Simulation summary

## indium aluminum phosphide (InAl$_4$P$_5$) in R3m
PET-OMAD-S (machine-learned potential) results
remark: without LO-TO splitting
highest-frequency Γ mode without LO–TO splitting: 462 cm⁻¹

## intermetallic V$_2$NbMo in P4/mmm, using the V$_2$NbFe cell parameters
DFT (PBEsol) results
remark: without LO-TO splitting
highest-frequency Γ mode without LO–TO splitting: 324 cm⁻¹